We ran HSE06 on Ca2MgPAs (Cmc21) (remark: doubtful: it includes the strain energy of another functional's geometry) and found that its formation energy from the elements is -1.18 eV per atom. We ran BEEF-vdW on Zn3Al5 (R-3m) and found that its formation energy from the elements is 0.03 eV per atom. When Pd4Te (Fdd2) is calculated with PET-OMat-S (machine-learned potential), the formation energy from the elements is -0.21 eV per atom. When monoclinic zirconium(IV) molybdate (C2/c) is calculated with MS0 (remark: doubtful: it includes the strain energy of another functional's geometry), the formation energy from the elements is -2.49 eV per atom. When Ga3Al3N5Sb (P3m1) is calculated with LDA (remark: doubtful: it includes the strain energy of another functional's geometry), the formation energy from the elements is -0.99 eV per atom. When Sc3Au2Al2Zn2 (Cm) is calculated with MACE-MPA-0 (machine-learned potential), the formation energy from the elements is -0.59 eV per atom. We ran PBEsol on ordered Ta1.5Nb0.5Ga (Amm2) and found that its formation energy from the elements is -0.16 eV per atom. When La2RuAlO6 (R-3) is calculated with r²SCAN+D3(BJ)-ATM (remark: doubtful: it includes the strain energy of another functional's geometry), the formation energy from the elements is -3.01 eV per atom. When AgSbSeS2 (Cm) is calculated with PBEsol, the formation energy from the elements is -0.12 eV per atom. When Cs2SnHgBr6 (R-3) is calculated with LDA (remark: doubtful: it includes the strain energy of another functional's geometry), the formation energy from the elements is -1.41 eV per atom. We ran r2SCAN on YNiAu (P21/c) and found that its formation energy from the elements is -0.63 eV per atom. When V2AgGa (P21/m) is calculated with PBEsol, the formation energy from the elements is -0.04 eV per atom. When La4BBrCl4 (C2/m) is calculated with PET-MAD-S 1.6 (machine-learned potential), the formation energy from the elements is -1.96 eV per atom. When Rb2Cd2OSeS (P-1) is calculated with r2SCAN, the formation energy from the elements is -1.18 eV per atom. We ran MS-B86bl on RhGa4 (P-421c) (remark: doubtful: it includes the strain energy of another functional's geometry) and found that its formation energy from the elements is -0.33 eV per atom. We ran GAM on Cd3Zn2S2Te3 (R3m) (remark: doubtful: it includes the strain energy of another functional's geometry) and found that its formation energy from the elements is -0.36 eV per atom. When Sr2InReO6 (P21/c) is calculated with r2SCAN, the formation energy from the elements is -2.39 eV per atom. When LaYAu4 (P4/mmm) is calculated with r2SCAN, the formation energy from the elements is -0.87 eV per atom. When Zr6C4NO (C2/m) is calculated with r2SCAN, the formation energy from the elements is -1.58 eV per atom. When Cd2Hg4S3Se3 (Cm) is calculated with LDA (remark: doubtful: it includes the strain energy of another functional's geometry), the formation energy from the elements is -0.33 eV per atom. We ran WC on CaAg2SiSe4 (I222) (remark: doubtful: it includes the strain energy of another functional's geometry) and found that its formation energy from the elements is -0.66 eV per atom. We ran PBEsol on U4N4ICl3 (I4mm) and found that its formation energy from the elements is -1.57 eV per atom. We ran MACE-MPA-0 (machine-learned potential) on ScAl5N6 (P31m) and found that its formation energy from the elements is -1.48 eV per atom. We ran LDA on Mn3CoIr2Si6 (C2/m) (remark: doubtful: it includes the strain energy of another functional's geometry) and found that its formation energy from the elements is -0.52 eV per atom. We ran rVV10 on digallium pentatelluride (Ga2Te5) (C2/m) and found that its formation energy from the elements is -0.21 eV per atom. When Rh7Pt2 (P-31m) is calculated with MACE-MPA-0 (machine-learned potential), the formation energy from the elements is -0.01 eV per atom. When Pd2NiTe6 (C2/m) is calculated with r2SCAN, the formation energy from the elements is -0.27 eV per atom. We ran HSE06 on Cu3AgGa2Al2Te8 (C2) and found that its formation energy from the elements is -0.45 eV per atom. We ran PET-OMat-S+D3(BJ) (machine-learned potential) on Cs2AuAs (Cmcm) and found that its formation energy from the elements is -0.48 eV per atom. When NbCoSi (Pnma) is calculated with TM (remark: doubtful: it includes the strain energy of another functional's geometry), the formation energy from the elements is -0.85 eV per atom. We ran AM05 on InGa5Te4S2 (Cm) (remark: doubtful: it includes the strain energy of another functional's geometry) and found that its formation energy from the elements is -0.37 eV per atom. We ran WC on Pd3NiGa4 (R3) and found that its formation energy from the elements is -0.59 eV per atom.